Calculated properties

TiRhCu2 (space group I4/mmm) by DFT-r2SCAN (remark: metallic, and in good metals electrons carry most of the heat) -> Wiedemann–Franz estimate of κ$_e$ at T = 300 K 38 W/(m·K), B/G ratio 3.02, speed of sound (longitudinal) 5.52 km/s, S-wave velocity V$_S$ 2.65 km/s, mean sound velocity v$_m$ 2.98 km/s, Debye temperature θ$_D$ 377 K, lower limit of lattice thermal conductivity 1.1 W/(m·K)
intermetallic Ba$_2$AgZn$_4$Al$_3$ (space group P$\bar{4}$m2) by DFT-r2SCAN (remark: metallic, and in good metals electrons carry most of the heat) -> B/G ratio 2.08, speed of sound (longitudinal) 4.00 km/s, S-wave velocity V$_S$ 2.17 km/s, mean sound velocity v$_m$ 2.42 km/s, Debye temperature θ$_D$ 254 K, lower limit of lattice thermal conductivity 0.58 W/(m·K)